{"compound": "RbAu(IO3)4", "space_group": "C2", "method": "DFT (r2SCAN)", "√⟨u_a²⟩ of Rb at 298 K [Å]": 0.125, "√⟨u_b²⟩ of Rb at 298 K [Å]": 0.150, "r.m.s. amplitude of thermal vibration of Rb along the c-axis at T = 298 K [Å]": 0.157, "√⟨u_a²⟩ of Au at 298 K [Å]": 0.096, "√⟨u_b²⟩ of Au at 298 K [Å]": 0.105, "r.m.s. amplitude of thermal vibration of Au along the c-axis at T = 298 K [Å]": 0.106}
{"compound": "tetragonal LiBO2", "system": "vacancy on the B sublattice (V(B))", "method": "hybrid DFT (HSE06)", "transition level ε(+1/-1) measured from the VBM [eV]": 2.28, "transition level ε(+1/-1) measured down from the CBM [eV]": 6.93}
{"compound": "Ti3GeO8", "space_group": "C222", "system": "N at the O position (N(O)), 4g site at (0, 0.2, 0), under growth conditions most favorable to the defect", "method": "r2SCAN with HSE06 band edges", "E_form at the VBM (q = +2) [eV]": -0.46}
{"compound": "chalcopyrite CuGaTe2", "space_group": "I-42d", "system": "structure relaxed with r2SCAN+rVV10", "method": "G0W0 and the Wannier-Mott model, for the lowest exciton, which may be dark or indirect", "remark": "with the binding by the Wannier–Mott model", "theoretical optical band gap [eV]": 1.40, "expt.": "band gap = 1.23 eV (chalcopyrite)"}